First-principles data

monoclinic InLuF4 in C2/c, #15 by r2SCAN meta-GGA → average Lu-site bond length (6 nearest neighbors) 2.140 Å
tetragonal Pt3Ta2 in I4/mmm, #139 by PET-OMat-S (machine-learned potential) (remark: without LO-TO splitting) → highest-frequency Γ mode without LO–TO splitting 171 cm^-1
rhombohedral PbCs2Se2O8 in R-3m, #166 by mBJ → hole effective mass (harmonic mean over directions) 3.056 m_0
Ta2GaB in P63/mmc by DFT-LDA → V/N 14.3 Å³ per atom
TlInCl3 in R3, +1.5% biaxial strain in the (0001) plane by DFT (PBEsol) → strain energy per atom 0.765 meV per atom, direction-averaged in-plane stress σip (positive for tension) 0.266 GPa
rhombohedral SnBi2CaO6 in R3, #146, at 6 GPa by DFT (PBEsol) → theoretical direct band gap 3.066 eV
CuAg in Fd-3m, on the lattice of PdAg by r2SCAN meta-GGA → dimensionless electron–phonon coupling λel-ph 0.551, electron mean free path λ (300 K) 10.86 nm
orthorhombic CrVB2 in Amm2, #38, at 5 GPa by DFT-LDA → V/N 8.1 Å³ per atom